DFT results

Within r²SCAN on r²SCAN+rVV10 geometries, a vacuum-separated ZrO2 (100) slab containing 8 cation planes and constructed from the tetragonal structure (space group P42/nmc) (orientation given for a 3.6 × 3.6 × 5.2 Å bulk cell, top and bottom each with 3 × (O exchanged for 2 F) per 37 Å²) (remark: not checked against measurements; it may have no barrier to the lower form; rough, as the bare film leaves this phase; only metastable) is found to have a ΔE_rxn per O exchanged for 2 F (clean-slab reference, HF consumed, H2O formed, negative if favored) of -1.767 eV.

a vacuum-separated HfO2 (001) slab containing 2 cation planes and constructed from the tetragonal structure (space group P42/nmc) (indexed in a 3.6 × 3.6 × 5.2 Å basis, double-sided H2O adsorption, 2 per side per 25 Å² cell) was studied in LDA on r²SCAN+rVV10 geometries (remark: the same calculation in r2SCAN+rVV10 missed its lab check; the film left that phase as it relaxed, and what it became depends on the search; the bare film was held to its symmetry), where its [E(slab + n H2O) − E(bare slab) − n E(H2O)]/n equals -1.812 eV.

Within r²SCAN+rVV10, a substrate-free Hf0.5Zr0.5O2 film with a thickness of 8 cation layers, cut parallel to the (011) plane of the polar Pca21 crystal (c-axis polarization, alternating hafnium and zirconium planes, H2O uptake of 1 per 37 Å² per side) (remark: this method missed its lab check; includes the effect of the field from its faces' net charge; it may have no barrier to the lower form; rough, as the bare film leaves this phase; only metastable) is found to have a [E(slab + n H2O) − E(bare slab) − n E(H2O)]/n of -1.226 eV.